Simulation summary

* Al(C$_2$H$_5$)$_3$ adsorbate on Al-terminated γ-TiAl (110): rev-vdW-DF2 (remark: some starts fell apart, so it may be short-lived) zero-point energy change on adsorption (ΔZPE) 0.01 eV, net Bader charge of the adsorbate -0.81 e, Δφ on adsorption at 1.37 nm² per adsorbate -0.32 eV, highest unscaled harmonic adsorbate frequency ω$_{max}$ 3006 cm⁻¹
* CH3NCHC(CH2)OH adsorbed on Ni-terminated δ-Ni2Si(100) (axes b < a < c): rev-vdW-DF2 zero-point energy change on adsorption (ΔZPE) 0.02 eV, net Bader charge of the adsorbate -0.25 e, Δφ on adsorption at 1.05 nm² per adsorbate -0.55 eV, highest unscaled harmonic adsorbate frequency ω$_{max}$ 3298 cm⁻¹
* CO surface species on C54-TiSi$_2$(131) with Si and Ti in the outermost layer (axis lengths a < b < c): rev-vdW-DF2 zero-point energy change on adsorption (ΔZPE) 0.06 eV, net Bader charge of the adsorbate -1.08 e, Δφ on adsorption at 1.11 nm² per adsorbate 0.31 eV, highest unscaled harmonic adsorbate frequency ω$_{max}$ 1388 cm⁻¹
* Si$_3$H$_8$ adsorbate on IrSi(011) with Si termination, indexed with axes b < a < c: rev-vdW-DF2 (remark: some starts fell apart, so it may be short-lived) zero-point energy change on adsorption (ΔZPE) -0.03 eV, net Bader charge of the adsorbate 0.02 e, Δφ on adsorption at 1.57 nm² per adsorbate -0.45 eV, highest unscaled harmonic adsorbate frequency ω$_{max}$ 2164 cm⁻¹
* cyclo-CH$_2$CH$_2$CH$_2$CH$_2$CH$_2$CH$_2$_ads at the Mo(111) surface: rev-vdW-DF2 zero-point energy change on adsorption (ΔZPE) -0.04 eV, net Bader charge of the adsorbate -0.10 e, Δφ on adsorption at 1.2 nm² per adsorbate -0.54 eV, highest unscaled harmonic adsorbate frequency ω$_{max}$ 2970 cm⁻¹
* Hacac on Ru(10$\bar{1}$1), Hacac: acetylacetone (enol): rev-vdW-DF2 zero-point energy change on adsorption (ΔZPE) -0.04 eV, net Bader charge of the adsorbate -0.72 e, Δφ on adsorption at 0.93 nm² per adsorbate -0.76 eV, highest unscaled harmonic adsorbate frequency ω$_{max}$ 2991 cm⁻¹
* NbH3Cp2 adsorbed on Si-terminated NbSi2(10-12): rev-vdW-DF2 zero-point energy change on adsorption (ΔZPE) -0.01 eV, net Bader charge of the adsorbate 0.02 e, Δφ on adsorption at 2.05 nm² per adsorbate -1.39 eV, highest unscaled harmonic adsorbate frequency ω$_{max}$ 3163 cm⁻¹
* adsorbed SiH$_2$Cl$_2$ on Si-terminated NiSi$_2$(111): rev-vdW-DF2 zero-point energy change on adsorption (ΔZPE) 0.02 eV, net Bader charge of the adsorbate -0.04 e, Δφ on adsorption at 1.15 nm² per adsorbate -0.20 eV, highest unscaled harmonic adsorbate frequency ω$_{max}$ 2212 cm⁻¹